Computed values

* intermetallic BaMgIn2Ga2 (space group P-3m1): TPSS (remark: doubtful: it includes the strain energy of another functional's geometry) energy of mixing from BaMgGa4 and BaMgIn4 in the P6/mmm structure 21.23 meV/atom